Within r2SCAN, Mg2Sn3 (space group Imma) is found to have a calculated band gap including spin-orbit coupling of 0.00 eV.